When Ag₂Pd₉Y (space group No. 123) is calculated with r²SCAN, the interband imaginary permittivity ε″ at 3 eV is 12 and the interband imaginary permittivity ε″ at 5 eV is 6.5.
We ran r²SCAN on CaPdAs (space group Pnma) and found that its interband imaginary permittivity ε″ at 3 eV is 9.2 and its interband imaginary permittivity ε″ at 5 eV is 6.9.
When InPd₆Ca₅ (space group No. 71) is calculated with r²SCAN, the interband imaginary permittivity ε″ at 3 eV is 5.4 and the interband imaginary permittivity ε″ at 5 eV is 4.3.
When La₈NSe₄S₃ (space group No. 166) is calculated with r²SCAN+rVV10, the interband imaginary permittivity ε″ at 3 eV is 2.8 and the interband imaginary permittivity ε″ at 5 eV is 5.9.
We ran r²SCAN on Mn₄CrTi₃ (space group No. 123) and found that its interband imaginary permittivity ε″ at 0.5 eV is 80, its interband imaginary permittivity ε″ at 0.75 eV is 42, its interband imaginary permittivity ε″ at 1 eV is 33, its interband imaginary permittivity ε″ at 1.25 eV is 29, its interband imaginary permittivity ε″ at 1.5 eV is 24 and its interband imaginary permittivity ε″ at 2 eV is 14.
When GaIn₂La₃ (space group No. 164) is calculated with r²SCAN, the interband imaginary permittivity ε″ at 0.5 eV is 11, the interband imaginary permittivity ε″ at 0.75 eV is 33, the interband imaginary permittivity ε″ at 1 eV is 53, the interband imaginary permittivity ε″ at 1.25 eV is 46, the interband imaginary permittivity ε″ at 1.5 eV is 37 and the interband imaginary permittivity ε″ at 2 eV is 24.
We ran r²SCAN on Ga₄Mg₃Ge₂ (space group No. 189) and found that its interband imaginary permittivity ε″ at 0.5 eV is 71, its interband imaginary permittivity ε″ at 0.75 eV is 28, its interband imaginary permittivity ε″ at 1 eV is 31, its interband imaginary permittivity ε″ at 1.25 eV is 31, its interband imaginary permittivity ε″ at 1.5 eV is 41 and its interband imaginary permittivity ε″ at 2 eV is 47.
We ran r²SCAN on NiCaSiN (space group No. 129) and found that its interband imaginary permittivity ε″ at 0.5 eV is 1.6, its interband imaginary permittivity ε″ at 0.75 eV is 9.0, its interband imaginary permittivity ε″ at 1 eV is 12, its interband imaginary permittivity ε″ at 1.25 eV is 9.2, its interband imaginary permittivity ε″ at 1.5 eV is 4.6 and its interband imaginary permittivity ε″ at 2 eV is 5.8.
We ran r²SCAN on CoMnGe (space group No. 129) and found that its interband imaginary permittivity ε″ at 0.5 eV is 23, its interband imaginary permittivity ε″ at 0.75 eV is 26, its interband imaginary permittivity ε″ at 1 eV is 36, its interband imaginary permittivity ε″ at 1.25 eV is 29, its interband imaginary permittivity ε″ at 1.5 eV is 29 and its interband imaginary permittivity ε″ at 2 eV is 25.
We ran r²SCAN on La3CuAl3Ge2 (space group P-62m) and found that its interband imaginary permittivity ε″ at 3 eV is 16 and its interband imaginary permittivity ε″ at 5 eV is 6.8.
When Ni₂AsTe₂ (space group No. 194) is calculated with r²SCAN+rVV10, the interband imaginary permittivity ε″ at 3 eV is 12 and the interband imaginary permittivity ε″ at 5 eV is 7.3.
When TlPdHo (space group No. 189) is calculated with r²SCAN, the interband imaginary permittivity ε″ at 0.5 eV is 33, the interband imaginary permittivity ε″ at 0.75 eV is 31, the interband imaginary permittivity ε″ at 1 eV is 37, the interband imaginary permittivity ε″ at 1.25 eV is 24, the interband imaginary permittivity ε″ at 1.5 eV is 25 and the interband imaginary permittivity ε″ at 2 eV is 19.
We ran r²SCAN on Sc2GaAl3 (space group Pmm2) and found that its interband imaginary permittivity ε″ at 3 eV is 18 and its interband imaginary permittivity ε″ at 5 eV is 9.3.
When Zn₂Cu₄Sc₃ (space group No. 12) is calculated with r²SCAN, the interband imaginary permittivity ε″ at 3 eV is 8.5 and the interband imaginary permittivity ε″ at 5 eV is 8.3.
We ran r²SCAN on Ga₅IrTi (space group No. 123) and found that its interband imaginary permittivity ε″ at 0.5 eV is 46, its interband imaginary permittivity ε″ at 0.75 eV is 31, its interband imaginary permittivity ε″ at 1 eV is 25, its interband imaginary permittivity ε″ at 1.25 eV is 21, its interband imaginary permittivity ε″ at 1.5 eV is 16 and its interband imaginary permittivity ε″ at 2 eV is 19.
When RuZr₆O (space group No. 2) is calculated with r²SCAN, the interband imaginary permittivity ε″ at 0.5 eV is 67, the interband imaginary permittivity ε″ at 0.75 eV is 45, the interband imaginary permittivity ε″ at 1 eV is 36, the interband imaginary permittivity ε″ at 1.25 eV is 32, the interband imaginary permittivity ε″ at 1.5 eV is 31 and the interband imaginary permittivity ε″ at 2 eV is 25.
We ran r²SCAN on In₅Ni₂Nb₄ (space group No. 10) and found that its interband imaginary permittivity ε″ at 0.5 eV is 56, its interband imaginary permittivity ε″ at 0.75 eV is 42, its interband imaginary permittivity ε″ at 1 eV is 34, its interband imaginary permittivity ε″ at 1.25 eV is 34, its interband imaginary permittivity ε″ at 1.5 eV is 31 and its interband imaginary permittivity ε″ at 2 eV is 24.
When CuHf₃ (space group No. 123) is calculated with r²SCAN, the interband imaginary permittivity ε″ at 0.5 eV is 86, the interband imaginary permittivity ε″ at 0.75 eV is 49, the interband imaginary permittivity ε″ at 1 eV is 44, the interband imaginary permittivity ε″ at 1.25 eV is 36, the interband imaginary permittivity ε″ at 1.5 eV is 34 and the interband imaginary permittivity ε″ at 2 eV is 22.
We ran r²SCAN on Pt₃Zr₅ (space group No. 193) and found that its interband imaginary permittivity ε″ at 0.5 eV is 61, its interband imaginary permittivity ε″ at 0.75 eV is 37, its interband imaginary permittivity ε″ at 1 eV is 33, its interband imaginary permittivity ε″ at 1.25 eV is 30, its interband imaginary permittivity ε″ at 1.5 eV is 24 and its interband imaginary permittivity ε″ at 2 eV is 22.
When BiLa₃PN (space group No. 11) is calculated with r²SCAN+rVV10, the interband imaginary permittivity ε″ at 0.5 eV is 3.1, the interband imaginary permittivity ε″ at 0.75 eV is 2.7, the interband imaginary permittivity ε″ at 1 eV is 3.3, the interband imaginary permittivity ε″ at 1.25 eV is 4.0, the interband imaginary permittivity ε″ at 1.5 eV is 6.4 and the interband imaginary permittivity ε″ at 2 eV is 8.1.
We ran r²SCAN on Sn₃Ir₄Ge (space group No. 6) and found that its interband imaginary permittivity ε″ at 3 eV is 9.2 and its interband imaginary permittivity ε″ at 5 eV is 11.
We ran r²SCAN on IrCa₃N₃ (space group No. 63) and found that its interband imaginary permittivity ε″ at 3 eV is 3.0 and its interband imaginary permittivity ε″ at 5 eV is 4.5.
We ran r²SCAN on Zn₅Au₅Y₂ (space group No. 47) and found that its interband imaginary permittivity ε″ at 0.5 eV is 117, its interband imaginary permittivity ε″ at 0.75 eV is 65, its interband imaginary permittivity ε″ at 1 eV is 33, its interband imaginary permittivity ε″ at 1.25 eV is 20, its interband imaginary permittivity ε″ at 1.5 eV is 14 and its interband imaginary permittivity ε″ at 2 eV is 8.8.
When AlZnSc (space group No. 187) is calculated with r²SCAN, the interband imaginary permittivity ε″ at 3 eV is 11 and the interband imaginary permittivity ε″ at 5 eV is 12.
We ran r²SCAN on Ga₅Ir₄Ni (space group No. 123) and found that its interband imaginary permittivity ε″ at 3 eV is 13 and its interband imaginary permittivity ε″ at 5 eV is 7.6.
When Al₅Ir (space group No. 140) is calculated with r²SCAN, the interband imaginary permittivity ε″ at 0.5 eV is 18, the interband imaginary permittivity ε″ at 0.75 eV is 26, the interband imaginary permittivity ε″ at 1 eV is 26, the interband imaginary permittivity ε″ at 1.25 eV is 28, the interband imaginary permittivity ε″ at 1.5 eV is 21 and the interband imaginary permittivity ε″ at 2 eV is 25.
When AlMgLa₂N (space group No. 123) is calculated with r²SCAN, the interband imaginary permittivity ε″ at 0.5 eV is 42, the interband imaginary permittivity ε″ at 0.75 eV is 25, the interband imaginary permittivity ε″ at 1 eV is 26, the interband imaginary permittivity ε″ at 1.25 eV is 19, the interband imaginary permittivity ε″ at 1.5 eV is 18 and the interband imaginary permittivity ε″ at 2 eV is 19.
We ran r²SCAN on Mg₂₃Ce₆Ge (space group No. 225) and found that its interband imaginary permittivity ε″ at 0.5 eV is 86, its interband imaginary permittivity ε″ at 0.75 eV is 81, its interband imaginary permittivity ε″ at 1 eV is 47, its interband imaginary permittivity ε″ at 1.25 eV is 35, its interband imaginary permittivity ε″ at 1.5 eV is 27 and its interband imaginary permittivity ε″ at 2 eV is 17.
We ran r²SCAN+rVV10 on Ba3Mg2Sb4 (space group C2/m) and found that its interband imaginary permittivity ε″ at 0.5 eV is 0.95, its interband imaginary permittivity ε″ at 0.75 eV is 0.76, its interband imaginary permittivity ε″ at 1 eV is 0.91, its interband imaginary permittivity ε″ at 1.25 eV is 1.2, its interband imaginary permittivity ε″ at 1.5 eV is 1.8 and its interband imaginary permittivity ε″ at 2 eV is 5.2.
We ran r²SCAN+rVV10 on Sn₄TeSe₃ (space group No. 6) and found that its interband imaginary permittivity ε″ at 3 eV is 20 and its interband imaginary permittivity ε″ at 5 eV is 4.3.
When Ba3Pd8Ag (space group R3m) is calculated with r²SCAN, the interband imaginary permittivity ε″ at 0.5 eV is 48, the interband imaginary permittivity ε″ at 0.75 eV is 23, the interband imaginary permittivity ε″ at 1 eV is 21, the interband imaginary permittivity ε″ at 1.25 eV is 19, the interband imaginary permittivity ε″ at 1.5 eV is 17 and the interband imaginary permittivity ε″ at 2 eV is 17.
When ZnBaSb₂ (space group No. 139) is calculated with r²SCAN+rVV10, the interband imaginary permittivity ε″ at 3 eV is 19 and the interband imaginary permittivity ε″ at 5 eV is 9.5.